Calculated properties

We ran r2SCAN+rVV10//rev-vdW-DF2 on the surface step CHCHCHCH* + O* → CHCHCHC* + OH* on the (0001) face of ruthenium (remark: the same calculation in rev-vdW-DF2 missed its lab check) and found that its E_act vs. separately adsorbed reactants is 1.60 eV.
We ran HSE06//r2SCAN+rVV10 on the reaction H(g) → H(surface) on H-adsorbed β-Ga₂O₃(010) (rearranged, initially bare, 20.4 atoms/nm²) (periodic surface cell, 1.37 nm² in area) (remark: not checked against measurements; a rebuilt layer, which a real surface needn't reach) and found that its coverage-averaged reaction energy, 0 → this coverage is -2.49 eV.
We ran r2SCAN+rVV10 on rescaled rev-vdW-DF2 geometries on substitutional Al at the Si site 3.8 Å below the Co/Si-terminated CoSi₂(110) surface (remark: the same calculation in rev-vdW-DF2 missed its lab check on pure metals) and found that its substitution energy of Al for Si relative to bulk Al and bulk Si is 0.16 eV.
When an O atom (neighbours In at 2.04 Å (which has 5 O), In at 2.07 Å (5 O), In at 2.16 Å (5 O); 2.89 Å from the defect) at an O vacancy (charge 0; the missing O was bonded to 4 In; nearest metals In at 1.6 Å, In at 2.1 Å, In at 2.1 Å and In at 2.7 Å) in In₂O₃ in the amorphous state (broadening width 1 eV, energies corrected to reproduce the experimental peak in ZnO) is calculated with r2SCAN with a full core hole (remark: such values missed their lab check; a learned potential made the glass; it may ionize in a larger cell), the O K-edge absorption onset at a cross section of 0.25 Mb is 531.04 eV, the O K-edge XAS centroid (528–548 eV) is 538.26 eV, the photon energy of the 1st of 3 absorption maxima at the oxygen K edge is 532.9 eV, the O K-edge XAS peak position (peak 2 of 3) is 537.2 eV and the O K-edge XANES peak position (peak 3 of 3) is 544.1 eV.